RPBE predicts that diffusion of manganese along a Σ7 (321)[1̄11] symmetrical tilt grain boundary in face-centered cubic copper (remark: the same calculation in r2SCAN missed its lab check) has a substitutional Mn energy relative to the most stable Mn site there of 0.00 eV, an energy of the Mn–vacancy complex on Cu sites above the most stable Mn configuration there of 0.23 eV and a relative stability of the Mn interstitial/interstitialcy (energy above the lowest-energy Mn state there) of 0.42 eV.
PBEsol gives Mn diffusion along the coincidence interface of Cu(111) with N-terminated wurtzite AlN(000-1) (13:9 lattice match, 13.9° rotation, strains of -2.2% and -2.2% in AlN) (remark: the same calculation in r2SCAN missed its lab check; an idealized interface; the cell's two interfaces act on each other across the thin layer) a substitutional Mn energy relative to the most stable Mn site there of 0.00 eV and an energy of the Mn–vacancy complex on Cu sites above the most stable Mn configuration there of 0.59 eV.